First-principles data

compound, system, method, remark, result
P-4m2 GaAlAs₂ with 6.8×10²⁰ Be atoms/cm³ occupying 6.25% of the Ga positions, "ordered alloy, periodic array of neutral dopants, at the undoped r2SCAN lattice, no spin-orbit coupling", TASK on r²SCAN geometries, not checked against measurements, "rms hole–impurity matrix element times supercell volume at momentum transfer 0.55 Å⁻¹, 0.21 eV from the band edge 15 eV Å³"
"Zn-substituted SiGe (F-43m, Si-site dopant fraction 6.25%, dopant concentration 1.5×10²¹ cm⁻³)", "ordered alloy, periodic array of neutral dopants, at the undoped r2SCAN lattice, no spin-orbit coupling", r²SCAN, not checked against measurements, "rms hole–impurity matrix element times supercell volume at momentum transfer 0.80 Å⁻¹, 0.36 eV from the band edge 170 eV Å³"
BP (F-43m) with Ge on 1.56% of the P sites (6.7×10²⁰ cm⁻³), "periodic array of neutral dopants, at the undoped r2SCAN lattice, no spin-orbit coupling", HSE06 on r²SCAN geometries, not checked against measurements, "rms hole–impurity matrix element times supercell volume at momentum transfer 0.60 Å⁻¹, 0.33 eV from the band edge 37 eV Å³"
"Ge-substituted GaSb (F-43m, Sb-site dopant fraction 6.25%, dopant concentration 1.1×10²¹ cm⁻³)", "periodic array of neutral dopants, at the undoped r2SCAN+rVV10 lattice, no spin-orbit coupling", TASK on r²SCAN geometries, not checked against measurements, "rms hole–impurity matrix element times supercell volume at momentum transfer 0.73 Å⁻¹, 0.32 eV from the band edge 42 eV Å³"
F-43m AlP host with magnesium incorporated at 3.12% of the aluminum lattice positions (7.6×10²⁰ cm⁻³), "periodic array of neutral dopants, at the undoped r2SCAN lattice, no spin-orbit coupling", r²SCAN, not checked against measurements, "rms hole–impurity matrix element times supercell volume at momentum transfer 0.57 Å⁻¹, 0.15 eV from the band edge 59 eV Å³"
"Zn-substituted BAs (F-43m, B-site dopant fraction 3.12%, dopant concentration 1.1×10²¹ cm⁻³)", "periodic array of neutral dopants, at the undoped r2SCAN lattice, no spin-orbit coupling", r²SCAN, not checked against measurements, "rms hole–impurity matrix element times supercell volume at momentum transfer 0.66 Å⁻¹, 0.48 eV from the band edge 110 eV Å³"
"Be-substituted GaSb (F-43m, Ga-site dopant fraction 6.25%, dopant concentration 1.1×10²¹ cm⁻³)", "periodic array of neutral dopants, at the undoped r2SCAN+rVV10 lattice, no spin-orbit coupling", TASK on r²SCAN geometries, not checked against measurements, "rms hole–impurity matrix element times supercell volume at momentum transfer 0.73 Å⁻¹, 0.32 eV from the band edge 21 eV Å³"
"C-substituted BP (F-43m, P-site dopant fraction 3.12%, dopant concentration 1.3×10²¹ cm⁻³)", "periodic array of neutral dopants, at the undoped r2SCAN lattice, no spin-orbit coupling", TASK on r²SCAN geometries, not checked against measurements, "rms hole–impurity matrix element times supercell volume at momentum transfer 0.69 Å⁻¹, 0.43 eV from the band edge 25 eV Å³"
"Ge-substituted AlSb (F-43m, Sb-site dopant fraction 6.25%, dopant concentration 1.1×10²¹ cm⁻³)", "periodic array of neutral dopants, at the undoped r2SCAN+rVV10 lattice, no spin-orbit coupling", LAK on r²SCAN geometries, not checked against measurements, "rms hole–impurity matrix element times supercell volume at momentum transfer 0.72 Å⁻¹, 0.22 eV from the band edge 49 eV Å³"
"Hg-substituted InP (F-43m, In-site dopant fraction 6.25%, dopant concentration 1.2×10²¹ cm⁻³)", "periodic array of neutral dopants, at the undoped r2SCAN+rVV10 lattice, no spin-orbit coupling", r²SCAN, not checked against measurements, "rms hole–impurity matrix element times supercell volume at momentum transfer 0.76 Å⁻¹, 0.25 eV from the band edge 100 eV Å³"
"Si-substituted GaSb (F-43m, Sb-site dopant fraction 6.25%, dopant concentration 1.1×10²¹ cm⁻³)", "periodic array of neutral dopants, at the undoped r2SCAN+rVV10 lattice, no spin-orbit coupling", HSE06 on r²SCAN geometries, not checked against measurements, "rms hole–impurity matrix element times supercell volume at momentum transfer 0.73 Å⁻¹, 0.32 eV from the band edge 15 eV Å³"
AlP (F-43m) with Zn on 6.25% of the Al sites (1.5×10²¹ cm⁻³), "periodic array of neutral dopants, at the undoped r2SCAN lattice, no spin-orbit coupling", TASK on r²SCAN geometries, not checked against measurements, "rms hole–impurity matrix element times supercell volume at momentum transfer 0.81 Å⁻¹, 0.16 eV from the band edge 87 eV Å³"